DFT results

crystal	system	method	remark	quadrupole coupling C_Q of ²H [MHz]	field-gradient asymmetry η
amorphous InGaZnO4	H atom (neighbours In at 1.78 Å (which has 5 O), In at 2.31 Å (5 O); nearest O at 2.51 and 2.66 Å) at an O vacancy holding one H (charge +1; as H on metal; the missing O was bonded to 1 In, 1 Ga and 1 Zn; nearest metals In at 1.9 Å, Ga at 2.3 Å, Zn at 2.4 Å, In at 2.8 Å and In at 3.4 Å)	r²SCAN	such values missed their lab check, which had only other elements; a learned potential made the glass	0.052	0.32